Simulation summary

Task: estimate the r²SCAN+rVV10 result for the band of the O-H stretch of weakly hydrogen-bonded OH bonded to Si (2 modes per cell) at the reacting site before the step O-MoCl4* + BEt3 → O-MoEtCl3* + BEt2Cl (earlier: MoCl5 binds at O-H and loses Cl as HCl) on (101)-oriented alpha-cristobalite SiO$_2$ with 4.9 Q3 Si-OH surface sites per nm² (1.6 nm² per periodic cell) (remark: such values missed their lab check in r2SCAN+rVV10).
Answer: intensity-weighted mean harmonic frequency 3678 cm⁻¹ and ω$_{harm}$ (D in place of H) 2679 cm⁻¹

Task: estimate the ωB97M-V//r²SCAN+rVV10 result for acetylacetone (enol) adsorbed on Ge(111), with one Cl on each top Ge atom (non-dissociative adsorption, θ = 0.80 nm⁻²) (remark: not checked against measurements).
Answer: adsorbate binding energy E$_b$ (more negative = stronger binding) -0.43 eV

Task: estimate the DFT-PBEsol result for the band of the Hf-O stretch of OH bonded to Al and Hf (one mode per cell) at the reacting site after the step O-H* + AlMe3 → O-AlMe2* + CH4 on hydroxylated ($\bar{1}$11)-oriented monoclinic HfO$_2$ surface with 2.3 × 10¹⁴ terminal and 2.3 × 10¹⁴ bridging OH per cm² (1.3 nm² per periodic cell) (remark: the product may have lower forms).
Answer: average bond length for the stretching mode 2.165 Å

Q: What does DFT-r2SCAN give for an O atom (bonded to 3 In; to 4 In without the defect; 2.52 Å from the defect) at an O vacancy (charge 0; the missing O was bonded to 2 In, 1 Ga and 1 Zn; nearest metals Zn at 1.5 Å, Ga at 1.7 Å, In at 2.2 Å, In at 2.7 Å and In at 3.2 Å) in amorphous 3:2:1 indium-gallium-zinc oxide (remark: not checked against measurements; a learned potential made the glass; with the core hole its sign may differ)?
A: The ΔE$_B$(O 1s, initial state) with respect to the pristine-film O average is -0.07 eV and the change in the atom's initial-state O 1s binding energy on introducing the defect is 0.17 eV.